Computed values

PBE0 run on Ba2MgTe2F2 (P-4m2, tetragonal) finished: average volume per atom = 28.3 Å³ per atom